Simulation summary

| Crystal | Case | Theory | Result |
|---|---|---|---|
| antipolar orthorhombic (Pbca) Hf0.5Zr0.5O2 with Y on 6.25% of the cation sites and Ta on 6.25% of the cation sites | clamped to the polar phase's (001) plane at -2% biaxial strain, in its own lowest orientation, one quasi-random Hf14Zr14Y2Ta2O64 cell | r²SCAN+rVV10 | effective coordination number of Y 6.8; average length of bonds to Y 2.263 angstrom; effective coordination number of Hf 6.8; average length of bonds to Hf 2.136 angstrom; effective coordination number of Zr 6.8; average length of bonds to Zr 2.147 angstrom |
| polar orthorhombic (Pca21) ZrO2 with Y on 6.25% of the cation sites and Mo on 3.12% of the cation sites | stress-free, one quasi-random Zr29Y2MoO64 cell | r²SCAN+rVV10 | effective coordination number of Y 6.7; average length of bonds to Y 2.263 angstrom; effective coordination number of Zr 6.7; average length of bonds to Zr 2.145 angstrom; effective coordination number of Mo 5.8; average length of bonds to Mo 1.947 angstrom |